intermetallic Pt12InSn3 (P4/mmm) by BEEF-vdW => D(E) averaged from about 0.4 eV below to about 0.4 eV above E_F 0.439 states/eV per atom
intermetallic VAu3 (P6_3/mmc), (0001) slab, 4.6 Å film by PBEsol+SOC (remark: not the ground state; doubtful: it includes the strain energy of another functional's geometry) => surface energy γ 1.3 J/m2
intermetallic La3RhNi2Sn3 (P-62m), (10-10) slab, 19.2 Å film by DFT-r2SCAN => D(E) averaged from about 0.2 eV below to about 0.2 eV above E_F 0.432 states/eV per atom
Nb4Ta2As3P3 (Cm), substitutional molybdenum on the niobium site (site 1 of 4), 1 in 12 by DFT-r2SCAN => a 12.05 angstrom, length of lattice vector b 3.409 angstrom, c 10.10 angstrom, mean distance between the dopant and its 6 nearest neighbours 2.550 angstrom, relative change in volume per atom -0.539 %
IrRhZnSi (F-43m), (110) surface, 6.3 Å film by DFT (LDA) (remark: doubtful: it includes the strain energy of another functional's geometry) => surface energy γ 2.0 J/m2
barium gallium telluride Ba2GaTe4 (P2_1/m), substitutional phosphorus on the tellurium site (site 2 of 3), 1 in 16 by OFR2 (remark: doubtful: the k-mesh, or the interpolation on it, may be too coarse) => D(E) averaged from about 0.4 eV below to about 0.4 eV above E_F 0.399 states/eV per atom
ZrOTe (P4/nmm), ultrathin sheet, 2 layers by HSE06+D3 => computed band gap E_g 1.4 eV
TaLi3SSe3 (R3m) by DFT-r2SCAN => a 8.672 angstrom, c 11.06 angstrom
intermetallic CoNiCu4 (P3m1), (11-20) slab, 3.7 Å film by DFT-HSE06 (remark: doubtful: it includes the strain energy of another functional's geometry) => surface energy γ 1.5 J/m2
RbSnCl3 (P21/m) by r2SCAN+D3(BJ)-ATM (remark: doubtful) => direction-averaged hole mass m_h (harmonic mean) 1.159 m_e
lanthanum indium zinc selenide LaInZnSe3 (P2_1/m) by DFT-PBEsol => Debye temperature derived from elastic moduli 189.7 K
strontium copper aluminum germanide Sr2Cu4AlGe3 (P-4m2) by optPBE-vdW => D(E) averaged from about 0.4 eV below to about 0.4 eV above E_F 0.424 states/eV per atom